Simulation summary

When the reaction O-H* + BCl3 → O-BCl2* + HCl (first ligand exchange) on α-cristobalite SiO2(101) with 4.9 Q3 silanols (single Si-OH) per nm² (1.63 nm² cell) is calculated with ωB97M-V//r2SCAN+rVV10 with a CCSD(T) cluster correction (remark: r2SCAN+rVV10 missed its lab check on barriers; a lower path may exist; other bonds change too), the saddle-point energy relative to the separated reactants is -0.26 eV and the reverse barrier from the adsorbed products is 0.79 eV.